Calculated properties

Na2BeSiO4 [P21/c] by HISS -> computed Eg (HISS) 7.57 eV, computed difference between the lowest direct and fundamental band gaps (E_dir − Eg) in HISS 0.13 eV
Ga3SiCN3 [Pmn21] by HISS -> computed Eg (HISS) 4.24 eV, computed difference between the lowest direct and fundamental band gaps (E_dir − Eg) in HISS 0.00 eV
orthorhombic ZnSiN2 by HISS -> computed Eg (HISS) 5.79 eV, computed difference between the lowest direct and fundamental band gaps (E_dir − Eg) in HISS 0.30 eV
ordered AgIn0.5Ga0.5O2 [P-3m1, #164] by HISS -> computed Eg (HISS) 2.57 eV, computed difference between the lowest direct and fundamental band gaps (E_dir − Eg) in HISS 1.09 eV